Computed values

Task: estimate the DFT (PBEsol) result for substitutional Fe on the W site at the 1/2⟨111⟩ edge dislocation in tungsten (W) in Im-3m (slip vector 1/2⟨111⟩ on (110), line sense along ⟨112⟩, one defect per 7.7 Å of dislocation length).
Answer: distance of the lowest-energy site from the dislocation core centre 0.8 Å